Simulation summary

Q: What does r2SCAN+U give for orthorhombic MnVO4 (space group Cmcm) (remark: has imaginary modes)?
A: The most imaginary phonon frequency is -213 cm-1, the highest phonon frequency is 992 cm-1 and the highest longitudinal phonon frequency at gamma is 991 cm-1.